DFT results

## Ti$_{5}$V$_{2}$FeC$_{8}$ (I4/mmm)
DFT (r2SCAN) results
maximum atomic magnetic moment μ$_{max}$: 1.51 Bohr magnetons
magnetization: 0.00 T
absolute DOS spin polarization at E$_{F}$: 0.00 %
energy of the lowest non-ferromagnetic order relative to the ferromagnetic state: -33 meV per magnetic atom

## FeGeF$_{7}$ (P2$_{1}$/m)
r2SCAN+U+rVV10 results
maximum atomic magnetic moment μ$_{max}$: 4.08 Bohr magnetons
magnetization: 0.00 T
energy of the lowest non-ferromagnetic order relative to the ferromagnetic state: -44 meV per magnetic atom

## MnSiO$_{4}$ (I4$_{1}$md)
DFT (r2SCAN) results
maximum atomic magnetic moment μ$_{max}$: 2.41 Bohr magnetons
magnetization: 0.00 T
energy of the lowest non-ferromagnetic order relative to the ferromagnetic state: -27 meV per magnetic atom

## ZnSn$_{2}$VO$_{6}$ (R3)
r2SCAN+U results
remark: the magnetic order is undecided
maximum atomic magnetic moment μ$_{max}$: 2.23 Bohr magnetons
magnetization: 0.00 T
absolute DOS spin polarization at E$_{F}$: 0.00 %
energy of the lowest non-ferromagnetic order relative to the ferromagnetic state: -1 meV per magnetic atom

## Cu$_{2}$RuO$_{3}$ (Pnna)
DFT (r2SCAN) results
maximum atomic magnetic moment μ$_{max}$: 0.88 Bohr magnetons
magnetization: 0.00 T
absolute DOS spin polarization at E$_{F}$: 0.00 %
energy of the lowest non-ferromagnetic order relative to the ferromagnetic state: -15 meV per magnetic atom

## FeIn2SiSe6 (C2)
r2SCAN+rVV10 results
maximum atomic magnetic moment μ$_{max}$: 3.31 Bohr magnetons
magnetization: 0.00 T
energy of the lowest non-ferromagnetic order relative to the ferromagnetic state: -10 meV per magnetic atom

## CrNi$_{2}$Ir (Pmmn)
DFT (r2SCAN) results
maximum atomic magnetic moment μ$_{max}$: 2.43 Bohr magnetons
magnetization: 0.00 T
absolute DOS spin polarization at E$_{F}$: 0.00 %
energy of the lowest non-ferromagnetic order relative to the ferromagnetic state: -7 meV per magnetic atom

## Mo$_{3}$O$_{5}$ (P-1)
r2SCAN+U results
maximum atomic magnetic moment μ$_{max}$: 1.68 Bohr magnetons
magnetization: 0.00 T

## MnFe$_{2}$O$_{4}$ (P3m1)
r2SCAN+U results
maximum atomic magnetic moment μ$_{max}$: 4.09 Bohr magnetons
magnetization: 0.00 T
energy of the lowest non-ferromagnetic order relative to the ferromagnetic state: -229 meV per magnetic atom
experiment: MnFe2O4 (spinel, Fd-3m): ordered moment = 4.6 μB (powder, for Mn, 4.2 K, mean over tetrahedral A site, about 81% Mn, rest Fe, neutron diffraction), saturation magnetisation = 0.49 T (293 K)

## Zn$_{6}$FeRhO$_{9}$ (P6$_{3}$/mmc)
r2SCAN+U results
maximum atomic magnetic moment μ$_{max}$: 3.75 Bohr magnetons
magnetization: 0.00 T
energy of the lowest non-ferromagnetic order relative to the ferromagnetic state: -227 meV per magnetic atom

## Ru2P2S (C2/m)
r2SCAN+rVV10 results
remark: the magnetic order is undecided
maximum atomic magnetic moment μ$_{max}$: 0.06 Bohr magnetons
magnetization: 0.03 T
absolute DOS spin polarization at E$_{F}$: 25 %
energy of the lowest non-ferromagnetic order relative to the ferromagnetic state: 1 meV per magnetic atom

## GdScUO$_{6}$ (Pmmn)
DFT (r2SCAN) results
maximum atomic magnetic moment μ$_{max}$: 6.86 Bohr magnetons
magnetization: 0.00 T
energy of the lowest non-ferromagnetic order relative to the ferromagnetic state: -2 meV per magnetic atom